Calculated properties

compound	case	theory	net spin on all the Ir atoms [electrons]	net spin on all the O atoms [electrons]	net spin on all the Zn atoms [electrons]
ZnO (zinc(II) oxide)	point defect Ir$_\text{Zn}$, charge q = +1, electron spin 1, symmetry ≈ Cs	r2SCAN on HSE06 geometries	1.35	0.56	0.08